| formula | symmetry | method | volume [Å³/atom] |
|---|---|---|---|
| As6CdGe4Sb2Zn3 | P1, no. 1 | SevenNet-0 (machine-learned potential) | 25.5 |